[r2SCAN+rVV10 with HSE06 band edges] 1L-copper tungsten sulfide/1L-tungsten disulfide: electron barrier from the lower sheet into the upper = -0.0545 eV
[r2SCAN+rVV10 with HSE06 band edges] 1L-palladium diselenide/1L-molybdenum diselenide: electron barrier from the lower sheet into the upper = 0.129 eV
[r2SCAN+rVV10 with HSE06 band edges] LaOCl on WS2: electron barrier from the lower sheet into the upper = 1.65 eV
[r2SCAN+rVV10 with HSE06 band edges] 1L-zirconium nitride chloride/1L-germanium monosulfide: electron barrier from the lower sheet into the upper = -1.43 eV